## Ge5 I1 Te4 [R$\bar{3}$m, no. 166]
r²SCAN+rVV10 results
spin polarisation of the current, negative for the minority spin: 0.00 %
root-mean-square Fermi velocity: 6.00 10⁵ m/s
lowest plasma frequency of any direction: 3.38 eV
resistivity times mean free path: 22.6 10⁻¹⁶ Ω m²
resistivity times mean free path, along the best axis: 17.0 10⁻¹⁶ Ω m²
resistivity times mean free path, along the worst axis: 27.0 10⁻¹⁶ Ω m²